With r2SCAN, we obtain for an O atom (bonded to 2 Ga and 1 Zn; 2.73 Å from the defect) at an O vacancy (charge 0; the missing O was bonded to 2 Ga and 1 Zn; nearest metals Ga at 1.5 Å, Ga at 1.6 Å, Zn at 2.4 Å, Ga at 3.3 Å and Zn at 3.5 Å) in a-InGaZnO (In:Ga:Zn = 1:3:6) (remark: such values missed their lab check; a learned potential made the glass) a quadrupole coupling C_Q of ¹⁷O of 4.73 MHz and a field-gradient asymmetry η of 0.02.